Simulation summary

HSE06 hybrid DFT predicts that the triclinic Cs(C2HO4)(C2H2O4)·2H2O(100) surface (P-1) (terminated by CsH (out of CsH2) over O, from the bulk band edges) has an ionization potential of 7.31 eV.

r2SCAN+U predicts that the (10-2) surface of CoB2S4O16 (P21/c) (ending in half a plane of O over half a plane of O and S, from the bulk band edges) has an ionization potential of 9.15 eV.

r2SCAN meta-GGA gives the (001) surface of Ge3Si (P-4m2) (ending in Ge over Ge and Si, from the bulk band edges) an ionization potential of 4.67 eV.

r2SCAN+U predicts that the trigonal ScFe2F9(10-10) surface (P-3m1) (terminated by half a layer of F over FeF, 2 F and ScF, from the bulk band edges) has an ionization potential of 10.77 eV.

r2SCAN meta-GGA gives the orthorhombic ZnBaF4(110) surface (Cmc2_1) (terminated by F over Zn, from the bulk band edges) an ionization potential of 7.52 eV.

HSE06 hybrid DFT gives the monoclinic ordered Rb0.5Na0.5Li3SiO4(001) surface (C2/m) (terminated by Rb over 2 O, from the bulk band edges) an ionization potential of 4.92 eV.

r2SCAN meta-GGA gives the rhombohedral ZrCaO3(10-14) surface (R-3) (terminated by O over 2 O, from the bulk band edges) an ionization potential of 6.84 eV.

HSE06 hybrid DFT predicts that the monoclinic Hf3Cu2Tl2Se8(100) surface (C2/m) (terminated by Se over Tl, from the bulk band edges) has an ionization potential of 5.74 eV.

HSE06 hybrid DFT gives the (10-14) surface of CdS (R3m) (ending in Cd over S, from the bulk band edges) an ionization potential of 6.93 eV. In the lab, CdS (phase not stated) shows an ionisation energy of 7.26 eV (photothreshold).

r2SCAN meta-GGA predicts that the tetragonal Ti2Tb2O5S2(001) surface (I4/mmm) (terminated by S over Tb, from the bulk band edges) (remark: 4f levels left out) has an ionization potential of 6.48 eV.

HSE06 hybrid DFT predicts that the beta-B2O3(100) surface (terminated by O over B, from the bulk band edges) has an ionization potential of 10.29 eV.

HSE06 hybrid DFT predicts that a (100)-oriented surface of molybdite (MoO3) (terminated by O over Mo, from the bulk band edges) has an ionization potential of 9.58 eV. Measurements on MoO3 (Pnma) find an ionisation energy of 9.5 eV.

HSE06 hybrid DFT gives the orthorhombic IrBa2O5(101) surface (Pnma) (terminated by 2 O over Ba, from the bulk band edges) an ionization potential of 5.38 eV.

r2SCAN+rVV10 predicts that the orthorhombic SiAs2(010) surface (terminated by As over 2 As, from the bulk band edges) has an ionization potential of 5.14 eV.

HSE06 hybrid DFT gives the spinel In5CuS8(110) surface (terminated by half a layer of In2S4 over CuIn3S4, from the bulk band edges) an ionization potential of 6.37 eV.

r2SCAN meta-GGA predicts that the cubic PtDySb(311) surface (F-43m) (terminated by half a layer of Dy over Pt, from the bulk band edges) (remark: 4f levels left out) has an ionization potential of 3.57 eV.

r2SCAN meta-GGA gives the monoclinic Y5Gd11O24(110) surface (C2) (terminated by GdO3 over 2 Gd and YO3, from the bulk band edges) an ionization potential of 4.83 eV.

HSE06 hybrid DFT predicts that the trigonal CsVS2O8(10-10) surface (P-3) (terminated by O over SO, from the bulk band edges) has an ionization potential of 7.76 eV.

r2SCAN meta-GGA predicts that the (10-12) surface of SrCaCu2As2 (P-3m1) (ending in As over Cu, from the bulk band edges) has an ionization potential of 3.05 eV.

HSE06 hybrid DFT predicts that the (10-2) surface of Zn2(BO3)(OH) (P21) (ending in ZnO over Zn, from the bulk band edges) has an ionization potential of 7.63 eV.

r2SCAN meta-GGA predicts that the (001) surface of BaRh2Si9 (C2/c) (ending in Si over 2 Si, from the bulk band edges) has an ionization potential of 4.51 eV.

HSE06 hybrid DFT gives the hexagonal Ba3BO3As(11-24) surface (P6_3/mmc) (terminated by BaO over BaBOAs, from the bulk band edges) an ionization potential of 2.96 eV.

r2SCAN meta-GGA gives the orthorhombic Rh2SrO4(001) surface (Pmmn) (terminated by half a layer of O over half a layer of Rh, Sr, half a layer of O and 4 O, from the bulk band edges) an ionization potential of 5.31 eV.

r2SCAN+rVV10 predicts that the monoclinic NbS4(10-1) surface (C2/c) (terminated by S over 2 S and S, from the bulk band edges) has an ionization potential of 4.90 eV.

HSE06 hybrid DFT predicts that the monoclinic W2BaTeO9(001) surface (P2_1) (terminated by O over Te, from the bulk band edges) has an ionization potential of 8.74 eV.

r2SCAN meta-GGA gives the (110) surface of Sr3VO6 (Cmc21) (ending in O over Sr and O, from the bulk band edges) an ionization potential of 4.91 eV.

r2SCAN meta-GGA gives the hexagonal perovskite Ru2LaBa3O9(0001) surface (terminated by half a layer of La over 3 O, from the bulk band edges) an ionization potential of 2.00 eV.

HSE06 hybrid DFT predicts that the monoclinic IrInBa2O6(20-1) surface (C2/m) (terminated by Ba over O, from the bulk band edges) has an ionization potential of 3.98 eV.

HSE06 hybrid DFT predicts that the orthorhombic C2H3ClCuN(001) surface (Pnma) (terminated by 2 H over C, from the bulk band edges) has an ionization potential of 5.34 eV.

HSE06 hybrid DFT gives the orthorhombic AlLaBaO4(001) surface (P2_12_12_1) (terminated by La over O, from the bulk band edges) an ionization potential of 5.12 eV.

r2SCAN+rVV10 predicts that the (210) surface of rock-salt SrS (Fm-3m) (ending in half a plane of SrS over SrS, from the bulk band edges) has an ionization potential of 4.89 eV.

r2SCAN+U gives the orthorhombic CrMnO4(112) surface (Cmcm) (terminated by O over O, from the bulk band edges) an ionization potential of 6.55 eV.